Computed values

r2SCAN meta-GGA run on P4N6O in Pnnm, (010) surface, 3.4 Å film finished: calculated minimum direct band gap = 1.256 eV
HSE06 hybrid DFT run on orthorhombic GaAlN2 (gallium aluminum nitride) in Pna21, orthorhombic finished: calculated minimum direct band gap = 4.437 eV